DFT-PBE predicts that the (10-10) surface of AlGa2N3 (P-3m1) (7.7 Å film) has a vacuum work function of 5.35 eV.